{"compound": "4-atom Ir cluster on α-cristobalite SiO2(101) at 4.9 F nm⁻²", "method": "r2SCAN+rVV10", "remark": "this method missed its lab check; reactions weren't searched for, so a lower one may exist", "relative energy of the surface-bond-cleaving geometry versus the lowest-lying intact geometry [eV]": -0.78}
{"compound": "cluster of 3 Co atoms on TiN(111) where the next N layer is replaced in full by F", "method": "r2SCAN+rVV10", "remark": "an idealized termination; this method missed its lab check; reactions weren't searched for, so a lower one may exist", "relative energy of the surface-bond-cleaving geometry versus the lowest-lying intact geometry [eV]": -2.58}
{"compound": "supported Rh_2 cluster on the θ-TaN(0001) surface with a complete NH layer in the next N positions", "method": "PBEsol", "remark": "an idealized termination; the same calculation in r2SCAN+rVV10 missed its lab check; reactions weren't searched for, so a lower one may exist", "relative energy of the surface-bond-cleaving geometry versus the lowest-lying intact geometry [eV]": -1.81}
{"compound": "Cu_3/Si(100)-(2×1) with each dimer capped by one OH and one H, all OH groups lying along one side of the row", "method": "r2SCAN+rVV10", "remark": "this method missed its lab check; reactions weren't searched for, so a lower one may exist", "relative energy of the surface-bond-cleaving geometry versus the lowest-lying intact geometry [eV]": -0.35}